Ni3Zn2Ge (space group Cmmm, no. 65) was studied in DFT (r2SCAN), where its reflectance at a wavelength of 450 nm equals 39 %, its reflectance at a wavelength of 550 nm equals 47 %, its reflectance at a wavelength of 633 nm equals 52 % and its reflectance at a wavelength of 650 nm equals 53 %.
YFe4Zn (space group F-43m, no. 216) was studied in DFT (r2SCAN), where its reflectance at a wavelength of 450 nm equals 53 %, its reflectance at a wavelength of 550 nm equals 57 %, its reflectance at a wavelength of 633 nm equals 57 % and its reflectance at a wavelength of 650 nm equals 58 %.
LuNbB4 (space group P6/mmm, no. 191) was studied in DFT (r2SCAN), where its reflectance at a wavelength of 450 nm equals 49 %, its reflectance at a wavelength of 550 nm equals 52 %, its reflectance at a wavelength of 633 nm equals 54 % and its reflectance at a wavelength of 650 nm equals 54 %.
YPd8Cu4 (space group I4/mmm) was studied in DFT (r2SCAN), where its reflectance at a wavelength of 450 nm equals 54 %, its reflectance at a wavelength of 550 nm equals 55 %, its reflectance at a wavelength of 633 nm equals 58 % and its reflectance at a wavelength of 650 nm equals 58 %.